Simulation summary

When MnF4 (space group I41md) is calculated with r2SCAN+U, the modulus of elasticity in shear is 22 GPa and the tensile modulus is 57 GPa.

We ran r2SCAN+D4 on the (10-1) surface of As2Se3 (space group C2/m) (remark: perhaps lowered by a distortion) and found that its surface energy per unit area is 0.2 J m⁻².

When trigonal Zr7B8N3 (space group #164) is calculated with r²SCAN, the bulk modulus K is 248 GPa.

When monoclinic Al3CuO5 (space group #14) is calculated with r²SCAN, the theoretical density is 4.35 g/cm³, the signed distance to the hull of all other phases (positive above) is 34 meV atom⁻¹ and the cohesive energy per atom is 6.03 eV/atom.